Compound, Space group, Method, Result
C2H12Cl2N8O10Sr, P-1, r²SCAN+rVV10, hole effective mass at 22° from [1−11] 46 m_0
K4MgH6, P4/mnc, r²SCAN, "m* of holes parallel to the (001) plane 8.1 m_0; c-axis hole mass m_h,c 1.8 m_0"
Li2Cu2NpSe4, C2/m, r²SCAN, hole effective mass along the b axis 0.33 m_0; m_h* (2° from a) 2.5 m_0; effective mass of holes at 2° to the ab-plane normal 40 m_0
SrGdCrO4, I4mm, r²SCAN+U, m* of holes parallel to the (001) plane 2.3 m_0